DFT results

When the reaction Et* → CH2=CH2* + H* (ligand's decomposition on a metal; following C2H6 → Et* + H) on bare W(110) (1.13 nm² cell) is calculated with transition-state theory on RPBE//r²SCAN+rVV10, the log10 of the rate constant of crossing the barrier in s⁻¹ (100 °C) is 10.3, the log10 of the rate constant of crossing the barrier in s⁻¹ (200 °C) is 10.8, the log10 of the rate constant of crossing the barrier in s⁻¹ (300 °C) is 11.2 and the log10 of the rate constant of crossing the barrier in s⁻¹ (400 °C) is 11.5.